OH-covered a-InGaZnO4 with 6.9 OH sites per nm², reaction O-H* + GaCl3 → O-GaCl2* + HCl (first ligand exchange), lateral cell size 1.16 nm² by transition-state theory on r²SCAN+rVV10 (remark: this method missed its lab check on barriers; one patch of a glass that a learned potential made; the products lie above the transition state) -> log10 of the rate constant of crossing the barrier in s⁻¹ (from the adsorbed state, 100 °C) -3.9, log10 of the rate constant of crossing the barrier in s⁻¹ (from the adsorbed state, 200 °C) -0.4, log10 of the rate constant of crossing the barrier in s⁻¹ (from the adsorbed state, 300 °C) 1.9, log10 of the rate constant of crossing the barrier in s⁻¹ (from the adsorbed state, 400 °C) 3.5
polar orthorhombic (Pca21) ZrO2 with Ca on 6.25% of the cation sites and Mo on 6.25% of the cation sites, fully relaxed, one Zr28Ca2Mo2O64 special quasirandom structure (SQS), single-domain, x_1 along the long axis and x_3 along P, with P referenced to fluorite by DFT-LDA (remark: not checked against measurements; uncertain, as one strain is very soft) -> piezoelectric constant d33 -4.1 pm/V, piezoelectric constant d31 -1.9 pm/V, piezoelectric constant d32 -2.9 pm/V, piezoelectric constant d15 -2.2 pm/V, piezoelectric constant d24 11.0 pm/V
vacant O site near the boundary between non-crystalline La2O3 and non-crystalline HfO2, 1.2 Å from interface 2 in a-HfO2, coordinated by 3 Hf and 1 La by TASK (remark: one site in one model; a lower structure may be missing; the same calculation in HSE06 missed its lab check) -> transition level above valence band of amorphous La2O3 (+2/0) 3.76 eV
water attack facilitated by NH3(aq) on the SiN_x model cluster Si(NH2)(OH)2-NHSiH3 with rupture of the Si–N bond, 3 additional explicit water molecules, 1 M etchant, associative mechanism by ωB97M-V/C-PCM//B3LYP-D4 (remark: this method missed its lab check; the change with temperature is unreliable; ωB97M-V's Si-N barriers are far below those from measured etch rates) -> log10 of the Eyring rate per bond in s⁻¹ (80 °C, 1 mol/L of etchant) 2.4
rutile SnO2, substitutional vanadium on the tin site, total spin moment of 0 μB in the +1 charge state and 1 μB in the 0 charge state by r²SCAN (remark: such values missed their lab check) -> relaxation energy (charge +1, from the geometry of charge 0) 0.72 eV, Huang Rhys factor (charge +1, from the geometry of charge 0) 14, effective phonon energy (charge +1, along the +1/0 configuration coordinate) 43 meV, relaxation energy (charge 0, from the geometry of charge +1) 0.75 eV, Huang Rhys factor (charge 0, from the geometry of charge +1) 14, effective phonon energy (charge 0, along the +1/0 configuration coordinate) 43 meV
bare rutile GeO2(110), ordered monolayer of the alcohol C18H38O (R-OH → RO* + H*, R = octadecyl, H* on a surface anion), 3.74 molecules per nm², 2 per cell by BEEF-vdW on rev-vdW-DF2 geometries (remark: this kind of calculation missed its lab check; sensitive to the slab's thickness; such changes were mostly too negative; protons moved, so the layer isn't quite the equation's product) -> change in work function on coating (the step in the vacuum level, with no band bending) -2.25 eV
wurtzite AlN [P63mc], C on N's site next to Ti on Al's site, charge +1, spin 1/2, about C3v symmetry, nucleus: Al with 4 N at 1.89 to 1.90 Å, 2.97 Å from the atom with the most spin by PBEsol on HSE06 geometries -> quadrupole coupling eQVzz/h of ²⁷Al 1.51 MHz, net spin on the atom (in its Voronoi cell) -0.001 electrons
gaseous MoS, name: molybdenum monosulfide by G0W0@ωB97X-D3(BJ)//ωB97X-D3(BJ) (remark: not checked against measurements) -> binding energy of occupied level 1 (counted from the highest, with levels of like energy grouped) 7.2 eV, binding energy of occupied level 2 (counted from the highest, with levels of like energy grouped) 8.1 eV, binding energy of occupied level 3 (counted from the highest, with levels of like energy grouped) 9.1 eV, binding energy of occupied level 4 (counted from the highest, with levels of like energy grouped) 9.3 eV, binding energy of occupied level 5 (counted from the highest, with levels of like energy grouped) 9.8 eV, binding energy of occupied level 6 (counted from the highest, with levels of like energy grouped) 10.0 eV